First-principles data

GaAl4As3Sb2 (I-4m2), neutral As-on-Sb antisite, 30-atom cell / DFT-HSE06 / mean radial shift ⟨Δr⟩ of the defect's first neighbours (negative if inward) -0.138 Å / greatest distance moved by any host atom 0.139 Å
Sc2PdCu (Fm-3m), neutral Sc vacancy (V_Sc), supercell size: 32 atoms / DFT-r2SCAN / mean radial shift ⟨Δr⟩ of the defect's first neighbours (negative if inward) 0.158 Å / greatest distance moved by any host atom 0.162 Å
In4Ga3AlSe8 (P-42m), neutral Ga vacancy (site 3 of 3), 32-atom cell / DFT-r2SCAN / mean radial shift ⟨Δr⟩ of the defect's first neighbours (negative if inward) 0.120 Å / greatest distance moved by any host atom 0.198 Å
Y2IrNi (P4/mmm), neutral Ir on the Ni site (Ir_Ni), supercell size: 32 atoms / DFT-r2SCAN / mean radial shift ⟨Δr⟩ of the defect's first neighbours (negative if inward) 0.003 Å / greatest distance moved by any host atom 0.013 Å
CsC2O2 (C2/m), neutral O vacancy, 40-atom cell / DFT-r2SCAN / mean radial shift ⟨Δr⟩ of the defect's first neighbours (negative if inward) -0.084 Å / greatest distance moved by any host atom 0.128 Å
Sc4HfN4 (R-3m), neutral N vacancy (V_N) (next to 3 Hf and 3 Sc), supercell size: 36 atoms / DFT-r2SCAN / mean radial shift ⟨Δr⟩ of the defect's first neighbours (negative if inward) 0.055 Å / greatest distance moved by any host atom 0.061 Å
MnRuFeAl (R3m), neutral Fe-on-Mn antisite, 32-atom cell / DFT-PBEsol / mean radial shift ⟨Δr⟩ of the defect's first neighbours (negative if inward) -0.001 Å / greatest distance moved by any host atom 0.007 Å
Rh3Co (P6_3/mmc), neutral Co vacancy (V_Co), supercell size: 24 atoms / DFT-r2SCAN / mean radial shift ⟨Δr⟩ of the defect's first neighbours (negative if inward) -0.012 Å / greatest distance moved by any host atom 0.026 Å